Nb3In [P4/mmm], (110) slab, 9.6 Å film by HSE12s (remark: doubtful) → DOS near EF (about ±0.2 eV) 0.782 states/eV per atom
MnAl5 [P21/m], neutral interstitial Al (Al_i), 36-atom cell by r2SCAN → greatest distance moved by any host atom 1.192 Å